r2SCAN+rVV10 run on amorphous SiO₂ with 4.1 OH/nm², band of the rock of CH3 bonded to Si (the highest in wavenumber of 3 such; 2 modes per cell) at the reacting site after the step O-H* + SiMe3Cl → O-SiMe2Cl* + CH4, 1.5 nm² cell (remark: one small patch, and a learned potential made the glass; the product may have lower forms) finished: relative weight of the specified vibration in the band = 76 %